1. amorphous In-Ga-O with In:Ga = 1:1, Ga atom (neighbours O at 1.87, 1.87, 1.95, 1.98 and 2.20 Å; nearest metal Ga at 2.89 Å; 2.14 Å from the defect) at an O vacancy (charge +2; the missing O was bonded to 2 In and 2 Ga; nearest metals Ga at 2.0 Å, Ga at 2.1 Å, In at 2.4 Å, In at 2.5 Å and Ga at 3.2 Å): DFT-r2SCAN (remark: such values missed their lab check; a learned potential made the glass) ⁷¹Ga NMR quadrupolar coupling parameter C_Q -24.4 MHz, quadrupole asymmetry parameter η 0.08
2. amorphous Ga-Zn-O with Ga:Zn = 1:1, O atom (bonded to 2 Ga at 1.77 to 1.78 Å), defect-free, quenched sample 8: DFT-r2SCAN (remark: such values missed their lab check; a learned potential made the glass) ¹⁷O quadrupole coupling constant (C_Q) -6.27 MHz, quadrupole asymmetry parameter η 0.41
3. α-quartz GeO2 (space group P3121), Al on Ge's site next to Y on Ge's site, charge -1, spin 1/2, about C1 symmetry: DD-PBE0 on HSE06 geometries integrated spin density summed over all Al sites -0.01 electrons, integrated spin density summed over all Ge sites 0.00 electrons, integrated spin density summed over all O sites 1.01 electrons, integrated spin density summed over all Y sites 0.00 electrons
4. Al8SbAs7 (space group F-43m), Ge_{Sb} defect, an ordered alloy: r2SCAN with HSE06 band edges (remark: this method missed its lab check) highest stable charge state 0.00 e, lowest stable charge state -1 e
5. initially bare Rh(111), after adsorbing 16.1 O per nm², removal of one surface atom as Rh(g), 0.75 nm² cell: rev-vdW-DF2//r2SCAN+rVV10 (remark: not checked against measurements; an upper bound; its electronic state is in doubt; r2SCAN+rVV10's magnetism here may be an artefact) energy cost of removal at the easiest site found, with any ligands abstracted from the surface 7.07 eV
6. amorphous In-Zn oxide (In:Zn = 1:5), Zn atom (bonded to 4 O; 2.90 Å from the defect) at an O vacancy holding two H (charge +2; as one H on metal and a hydroxyl; the missing O was bonded to 4 Zn; nearest metals Zn at 1.7 Å, Zn at 2.0 Å, Zn at 2.2 Å, Zn at 2.6 Å and In at 3.1 Å): LAK on r2SCAN geometries (remark: such values missed their lab check; a learned potential made the glass; includes a lasting rearrangement of the glass) ⁶⁷Zn NQCC (C_Q) 31.5 MHz
7. zinc-blende InP (space group F-43m), interstitial Na, charge +1, no free-carrier scattering: r2SCAN + T-matrix and Boltzmann transport (remark: this method missed its lab check on dopants that give free carriers; the defect's scattering is probably a little low) threshold defect concentration (10% decrease in lattice thermal conductivity κ_lat, 300 K) 8.3e+18 cm^-3, threshold defect concentration (50% decrease in lattice thermal conductivity κ_lat, 300 K) 1.3e+20 cm^-3
8. the reaction MoHCp(CO)3* → MoHCp(CO)2* + CO* on Mo(110) precovered with 9.1 CO per nm², 1.75 nm² cell: harmonic transition-state theory on r2SCAN+rVV10//rev-vdW-DF2 (remark: the same calculation in rev-vdW-DF2 missed its lab check on clean surfaces' barriers; the saddle has no imaginary mode on a rigid slab; any barrier to entering the layer is left out; may be too fast, as any rise to the separated fragments isn't counted) base-10 logarithm of the reaction probability per incident gas molecule at 300 °C, if not blocked by the layer 0.0
9. aminated monoclinic HfO2(001), with 3.8 bridging NH2 and 3.8 bridging OH per nm², intact adsorbed PH3, coverage 0.95 per nm²: r2SCAN on r2SCAN+rVV10 geometries (remark: the surface is metastable, as it has a lower form) adsorption-induced vacuum level shift ΔE_vac (relative to the surface without adsorbate) -0.37 eV
10. monoclinic (P21/c) ZrO2 with Y on 12.5% of the cation sites and compensating vacancies on 3.12% of the O sites, clamped to the polar phase's (001) plane at +2% biaxial strain, in its own lowest orientation, one quasi-random Zr28Y4O62 cell: DFT-r2SCAN (remark: not checked against measurements; a more distorted form of the stress-free polar phase is lower) energy difference from the polar Pca2_1 film, E − E_film(Pca2_1) -72.6 meV per formula unit
11. AlF3/α-AlF3(01-12) with one AlF3 unit added, ligand transfer F* + Al(CH3)3 → CH3* + AlF(CH3)2, which hands CH3 to the added Al atom (originally bonded to 5 F; already with 2 CH3 in place of as many F), 1.92 nm² cell: r2SCAN+rVV10 (remark: not checked against measurements; other bonds change too) final-state energy before desorption, relative to the separated reactants -1.14 eV
12. hexagonal La2O3 (space group P-3m1), Ni on La's site, charge 0, spin 3/2, about C3v symmetry, nucleus: La with 7 O at 2.36 to 2.77 Å, 3.93 Å from the atom with the most spin, mean of 6 alike: DD-PBE0 on HSE06 geometries N↑ − N↓ in the atom's Voronoi cell 0.005 electrons